- Ba5B4O10F2 [C2/c, monoclinic], germanium substituting for boron (site 2 of 2), 1 in every 8 substituted: HSE12 calculated energy separation between the highest filled and lowest empty states 2.589 eV, M_tot per cell 1 Bohr magnetons, maximum spin magnetic moment on a single atom 0.142 Bohr magnetons
- V3GeO8 [Immm, orthorhombic]: DFT (PBEsol) E_form -2.27 eV per atom
- RuI3 [P-31m], sheet, 1 layer: HSE06+D3(BJ) (remark: doubtful) CBM depth below vacuum 4.98 eV
- (10-10)-oriented AuPd2Y3Mg3 surface [P-62m, hexagonal], film thickness 6.4 Å: DFT (PBEsol) surface formation energy 1.26 J/m²
- AlGa2P3 [P3m1, trigonal]: PBE0 calculated maximum bandgap in the neighbourhood of the Fermi energy 2.890 eV, calculated energy separation between the highest filled and lowest empty states 2.890 eV
- Tl2CO3 [C2/m, monoclinic], neutral vacancy on the oxygen sublattice (site 2 of 2), 36 atoms per supercell, pure elements as reference: HSE06 hybrid DFT (remark: doubtful: it includes the strain energy of another functional's geometry) energy of formation 4.12 eV
- NpS2 [P4/nmm, tetragonal], arsenic substituting for sulfur (8-fold site), 1 in every 16 substituted: DFT-LDA (remark: doubtful: it includes the strain energy of another functional's geometry) energy of substitution 0.34 eV
- (110)-oriented Mn2CrC surface [Cmcm, orthorhombic], film thickness 7.6 Å: DFT (PBEsol) (remark: doubtful) surface formation energy 3.98 J/m²